Simulation summary

formula & space group & method & result \\
\hline
B$_{5}$Lu$_{3}$O$_{12}$ & Pmna & r²SCAN & Fröhlich coupling α of the electrons 2.64; binding of the electrons' large polaron 226.6 meV; mass of the electrons' large polaron 1.822 mₑ; electronic permittivity behind the polarons 3.44; static permittivity behind the polarons 9.8; mean energy of the longitudinal polar phonons 83 meV \\
rhombohedral Al$_{4}$C$_{3}$ & R$\bar{3}$m & r²SCAN & Fröhlich coupling α of the electrons 0.61; binding of the electrons' large polaron 53.6 meV; mass of the electrons' large polaron 0.402 mₑ; Fröhlich coupling α of the holes 1.24; binding of the holes' large polaron 109.5 meV; mass of the holes' large polaron 2.458 mₑ \\